Calculated properties

Crystal; Space group; System; Theory; E_strained − E_unstrained [meV atom⁻¹]; τ [GPa]
low-temperature monoclinic BaBiO₃; P2₁/c, No. 14; [010]–[100] shear strain: +1.2%; PET-OMAD-S (machine-learned potential); 0.449; 0.734